Computed values

[ωB97M-V//ωB97X-D3(BJ)] gas-phase dissociation nPrCOOH → CH2C(O)OH + C2H5, parent molecule: butyric acid (remark: not checked against measurements): bond dissociation energy at 0 K = 3.62 eV